Computed values

- WNbC₂ (space group No. 123): PET-OMat-S (machine-learned potential) alloy formation enthalpy from the Fm3̄m parent compounds NbC and WC 7.339 meV atom⁻¹
- W₃Nb₅C₈ (space group No. 139): RPBE (remark: doubtful: the cell and its end members may not have kept one structure) alloy formation enthalpy from the Fm3̄m parent compounds NbC and WC -10.67 meV atom⁻¹